Simulation summary

Crystal	Space group	System	Functional	Remark	Result
AgBi2InS5	Cmc21	Bi on In's site, in the growth that favours it most	r2SCAN with HSE06 band edges	further charges may be stable	defect formation energy E^f for a mid-gap Fermi level -0.10 eV
ZnS	F-43m	Cl migration by the vacancy mechanism, zinc-blende, on S's site, paired with a vacancy of S, charge +3	DFT (r2SCAN)	The guest and the vacancy have formal charges of one sign, so they may repel, and be kept together only by the definition	Em (3D) 1.59 eV; maximum saddle-point energy of jumps in which the solute moves 0.72 eV
CaCu2O4 (calcium copper oxide)	I41/a	Fe_Cu	r2SCAN with HSE06 band edges	-	unpaired electron count at charge +1 4; unpaired electron count at charge 0 3
Sr2As	I4/mmm	(001) surface, ending in half a plane of Sr over As	r2SCAN+rVV10	-	mean surface excess energy per unit area 0.64 J/m^2; mean tensile surface stress τ (in-plane average) 1.2 N/m
YP3O9	P21/m	(100) surface, ending in O over 5 O	DFT (r2SCAN)	-	energy of filled surface states above the top of the valence band 0.94 eV; half the trace of the surface stress tensor (tensile positive) 0.5 N/m
rutile germania	P42/mnm	Vac_O–Vac_O	hybrid DFT (HSE06)	-	(+1/+2) thermodynamic transition level above the valence band edge 2.96 eV; (+1/+2) thermodynamic transition level below the conduction band edge 0.78 eV; (0/+1) thermodynamic transition level above the valence band edge 3.03 eV; (0/+1) thermodynamic transition level below the conduction band edge 0.71 eV
La3InO6 (lanthanum indium oxide)	Cmc21	self-trapped hole polaron	DFT (r2SCAN)	-	polaron self-trapping energy 0.50 eV; level energy relative to the VBM (E − E_VBM) 1.62 eV; energy cost of the lattice distortion 1.12 eV
Ba5SiO4Br6 (barium bromosilicate)	C2/c	(110) slab, a half-occupied layer of Br termination above Br and Ba	r2SCAN+rVV10	-	E_surf 0.38 J/m^2